DFT-HSE06 gives AgMgAuHfO₄ (space group Pmma, No. 51) a calculated band gap of 2.65 eV. r2SCANh gives AgPH2S (space group P42/m) a calculated band gap of 2.12 eV. DFT-r2SCAN predicts that ordered Ba₄Ga₂Hf₀.₅Ti₀.₅TeO₁₂ (space group R3̄m, No. 166) has a calculated band gap of 2.47 eV. DFT-HSE06 gives Ba₃AcMnFeTi₂O₁₂ (space group I4₁/amd, No. 141) a calculated band gap of 3.11 eV.